Simulation summary

Ga2Ca2Sr(100) surface in I4/mmm, tetragonal, 12.1 Å film | HSEsol | density of states N(E) averaged over approximately E_F ± 0.2 eV 0.628 states/eV per atom
PdSc, (110)-oriented film, about 9 Å thick | DFT (PBEsol) | density of states N(E) averaged over approximately E_F ± 0.2 eV 0.821 states/eV per atom
AlRh2Mg(110) surface in P4/mmm, tetragonal, 10.6 Å film | WC | density of states N(E) averaged over approximately E_F ± 0.2 eV 0.395 states/eV per atom
NiAuIn2 in P-3m1, (11-20) surface, 6.2 Å film | HISS (remark: doubtful) | density of states N(E) averaged over approximately E_F ± 0.2 eV 0.367 states/eV per atom